Q: What does r²SCAN+rVV10 give for K₂YbMgBi₂ (P-4m2, #115)?
A: The electron DOS mass mde is 0.43 m_e, the effective density of states in the conduction band at 300 K is 7.2e+18 cm⁻³, the energy difference between the first and second conduction bands is 0.54 eV and the splitting of the top two valence bands is 0.00 eV.